Calculated properties

formula, case, functional, remark, core-level C 1s binding-energy shift (relative to C bonded to 3 H and S in gaseous MeSO3H) [eV], initial-state part of the C 1s shift (relative to C bonded to 3 H and S in gaseous MeSO3H) [eV], final-state (screening) part of the C 1s shift (relative to C bonded to 3 H and S in gaseous MeSO3H) [eV]
"dehydrated amorphous SiO2 with strained, exposed Si sites and 1.4 free OH/nm²", "C atom (in CH3O3S; bonded to 3 H and S) of reacted MeSO3H (split into CH3O3S (on Si) and H (on O)), coverage = 0.69/nm2", r2SCAN ΔSCF on r2SCAN+rVV10 geometries, "not checked against measurements; one small patch, and a learned potential made the glass; the surface is metastable, as it has a lower form; other products may be lower", 0.08, 0.71, -0.63